Formula  Space group  Functional  Remark  Intrinsic electrical conductivity divided by the relaxation time at 300 K [×10¹⁸ per Ω m s]  Intrinsic electrical conductivity divided by the relaxation time at 600 K [×10¹⁸ per Ω m s]  Intrinsic electrical conductivity divided by the relaxation time at 900 K [×10¹⁸ per Ω m s]
BiAsTe3  P21/m  r²SCAN + SOC  The undoped crystal's own electrons and holes change the coefficient by 10 μV/K or more up to 10¹⁸ per cm³ at 300 K, up to 10²⁰ at 600 K and up to 10²⁰ at 900 K, and the second set's often at heavier doping and lower temperature too. Those values, of which some even have their sign reversed, hang on the gap, and on giving electrons and holes the same relaxation time. r2SCAN usually makes a gap too narrow. HSE06 gives these bands a gap of 0.40 eV  0.019  0.82  3.2